Computed values

Calculations on HfSi [Cmcm] (no spin) with r2SCAN meta-GGA yield a shear elastic modulus of 102 GPa and a Young's modulus (Y) of 253 GPa. With r2SCAN+rVV10, we obtain for Sb10Se3 [R-3m] a shear elastic modulus of 24 GPa and a Young's modulus (Y) of 60 GPa. With r2SCAN meta-GGA, we obtain for Ti3NbAl2 [P-3m1] a shear elastic modulus of 68 GPa and a Young's modulus (Y) of 175 GPa. With r2SCAN meta-GGA, we obtain for Na4SiO4 [P-1] a shear elastic modulus of 35 GPa and a Young's modulus (Y) of 89 GPa. With r2SCAN+U, we obtain for GdMo2SbO9 [C2/c] a shear elastic modulus of 27 GPa and a Young's modulus (Y) of 70 GPa. Calculations on NiRhAl2 [P4/mmm] with r2SCAN meta-GGA yield a shear elastic modulus of 90 GPa and a Young's modulus (Y) of 233 GPa. With r2SCAN meta-GGA, we obtain for K6Si2OS6 [P2_1/c] a shear elastic modulus of 14 GPa and a Young's modulus (Y) of 34 GPa. With r2SCAN meta-GGA, we obtain for Ni2RhP [Cmcm] a shear elastic modulus of 76 GPa and a Young's modulus (Y) of 205 GPa. Calculations on Ga2Si2O7 [P2_1/c] with r2SCAN meta-GGA yield a shear elastic modulus of 71 GPa and a Young's modulus (Y) of 181 GPa. With r2SCAN+D4, we obtain for Sb2C4O5F12 [C2/c] a shear elastic modulus of 7 GPa and a Young's modulus (Y) of 16 GPa. Calculations on TiNb2C3 [P-3m1] with r2SCAN meta-GGA yield a shear elastic modulus of 211 GPa and a Young's modulus (Y) of 511 GPa. With r2SCAN+U, we obtain for FeSbO3 [Pnma] a shear elastic modulus of 73 GPa and a Young's modulus (Y) of 190 GPa.